Simulation summary

Q: What does HSE06 on r2SCAN geometries give for a Ga atom (bonded to 4 O; 3.85 Å from the defect) (the higher in coupling of 2 such) at an O vacancy holding two H (charge +2; as one H on metal and a hydroxyl; the missing O was bonded to 2 Ga and 1 Zn; nearest metals Zn at 1.7 Å, Ga at 1.8 Å, Ga at 3.0 Å, Ga at 3.1 Å and Ga at 3.6 Å) in amorphous ternary oxide containing gallium and zinc in a mole ratio of 1 to 1 (remark: such values missed their lab check; a learned potential made the glass; includes a lasting rearrangement of the glass)?
A: The ⁷¹Ga quadrupole coupling constant (C_Q) is 11.0 MHz.

Task: estimate the r²SCAN result for a Ga atom (bonded to 4 O; 3.52 Å from the defect) at an O vacancy (charge +2; the missing O was bonded to 1 In and 2 Ga; nearest metals In at 2.0 Å, Ga at 2.3 Å, Ga at 2.5 Å, Ga at 3.5 Å and Ga at 3.7 Å) in a-InGaZnO (In:Ga:Zn = 2:3:1) (remark: such values missed their lab check; a learned potential made the glass; includes a lasting rearrangement of the glass).
Answer: ⁷¹Ga quadrupole coupling constant (C_Q) -8.8 MHz and electric field gradient asymmetry parameter 0.67

Q: What does HSE06 on r2SCAN geometries give for a Ga atom (bonded to 4 O; 3.51 Å from the defect) at an O vacancy with one H 2.2 Å away (charge -1; as H on metal; the missing O was bonded to 2 Ga and 1 Zn; the metals nearest to the vacant site are Ga at 1.4 Å, Ga at 1.6 Å, Zn at 2.4 Å, Ga at 2.7 Å and Zn at 3.1 Å) in amorphous Ga-Zn oxide (Ga:Zn = 5:1) (remark: such values missed their lab check; a learned potential made the glass; metals trap two of the electrons)?
A: The ⁷¹Ga quadrupole coupling constant (C_Q) is 18.8 MHz.

Q: What does LAK on r2SCAN geometries give for a Ga atom (bonded to 4 O; 2.56 Å from the defect) at interstitial H (charge +1; as a hydroxyl; nearest metals Ga at 2.5 Å, Ga at 2.6 Å, Ga at 2.7 Å, Zn at 2.9 Å and Ga at 2.9 Å) in amorphous ternary oxide containing gallium and zinc in a mole ratio of 2 to 1 (remark: such values missed their lab check; a learned potential made the glass; includes a lasting rearrangement of the glass)?
A: The ⁷¹Ga quadrupole coupling constant (C_Q) is 19.2 MHz.

Q: What does LAK on r2SCAN geometries give for a Ga atom (bonded to 5 O; 3.67 Å from the defect) at interstitial H (charge -1; as a hydroxyl; nearest metals Ga at 2.3 Å, In at 2.5 Å, In at 2.5 Å, In at 2.8 Å and Ga at 3.1 Å) in amorphous ternary oxide containing indium and gallium in a mole ratio of 1 to 2 (remark: such values missed their lab check; a learned potential made the glass; metals trap two of the electrons, and in HSE06 such forms are almost never as stable as charge +1; includes a lasting rearrangement of the glass)?
A: The ⁷¹Ga quadrupole coupling constant (C_Q) is 10.9 MHz.

Q: What does r²SCAN give for a Ga atom (bonded to 5 O; 3.58 Å from the defect) at an O vacancy with one H 2.9 Å away (charge -1; as H on metal; the missing O was bonded to 3 Ga; the metals nearest to the vacant site are Ga at 1.3 Å, Ga at 1.6 Å, Ga at 2.6 Å, Ga at 3.5 Å and Ga at 3.5 Å) in amorphous Ga2O3 (a-Ga2O3) (remark: such values missed their lab check; a learned potential made the glass; metals trap two of the electrons)?
A: The ⁷¹Ga quadrupole coupling constant (C_Q) is -11.2 MHz and the electric field gradient asymmetry parameter is 0.64.

Q: What does LAK on r2SCAN geometries give for a Ga atom (bonded to 4 O; 3.58 Å from the defect) at interstitial H (charge +1; as a hydroxyl; nearest metals Zn at 2.4 Å, In at 2.6 Å, Zn at 2.8 Å, Ga at 3.2 Å and Ga at 3.4 Å) in amorphous In-Ga-Zn oxide (In:Ga:Zn = 3:2:1) (remark: such values missed their lab check; a learned potential made the glass)?
A: The ⁷¹Ga quadrupole coupling constant (C_Q) is 22.2 MHz.

Q: What does r²SCAN give for a Ga atom (neighbours O at 1.89, 1.93, 1.98, 1.99 and 2.00 Å; nearest metal Ga at 2.86 Å; 2.42 Å from the defect) at interstitial H (charge +1; as a hydroxyl; nearest metals Ga at 2.4 Å, In at 2.8 Å, Ga at 2.8 Å, Ga at 3.0 Å and In at 3.1 Å) in a-InGaZnO (In:Ga:Zn = 1:4:1) (remark: such values missed their lab check; a learned potential made the glass)?
A: The ⁷¹Ga quadrupole coupling constant (C_Q) is 12.2 MHz and the electric field gradient asymmetry parameter is 0.64.

Task: estimate the HSE06 on r2SCAN geometries result for a Ga atom (bonded to 4 O; to 5 O without the defect; 3.90 Å from the defect) at an O vacancy (charge 0; the missing O was bonded to 1 In and 3 Ga; nearest metals Ga at 1.4 Å, In at 2.0 Å, Ga at 2.3 Å, Ga at 2.6 Å and Ga at 3.5 Å) in a-InGaZnO (In:Ga:Zn = 1:2:1) (remark: such values missed their lab check; a learned potential made the glass).
Answer: ⁷¹Ga quadrupole coupling constant (C_Q) 16.8 MHz

Q: What does r²SCAN give for a Ga atom (bonded to 6 O; 3.44 Å from the defect) at an O vacancy (charge +2; the missing O was bonded to 4 In; nearest metals In at 2.0 Å, In at 2.2 Å, In at 2.3 Å, In at 2.3 Å and Ga at 3.4 Å) in a-InGaZnO (In:Ga:Zn = 10:1:1) (remark: such values missed their lab check; a learned potential made the glass)?
A: The ⁷¹Ga quadrupole coupling constant (C_Q) is -8.2 MHz and the electric field gradient asymmetry parameter is 0.49.

Q: What does HSE06 on r2SCAN geometries give for a Ga atom (bonded to 4 O at 1.86 to 1.96 Å) in amorphous In-Ga oxide (In:Ga = 1:1) (defect-free, quenched sample 8) (remark: such values missed their lab check; a learned potential made the glass)?
A: The ⁷¹Ga quadrupole coupling constant (C_Q) is 20.0 MHz.

Task: estimate the LAK on r2SCAN geometries result for a Ga atom (bonded to 4 O; 2.29 Å from the defect) at interstitial H (charge -1; as a hydroxyl; nearest metals Ga at 2.3 Å, Zn at 2.4 Å, Zn at 2.6 Å, Zn at 2.7 Å and Zn at 3.0 Å) in amorphous Ga-Zn oxide (Ga:Zn = 1:2) (remark: such values missed their lab check; a learned potential made the glass; metals trap two of the electrons, and in HSE06 such forms are almost never as stable as charge +1; includes a lasting rearrangement of the glass).
Answer: ⁷¹Ga quadrupole coupling constant (C_Q) 18.6 MHz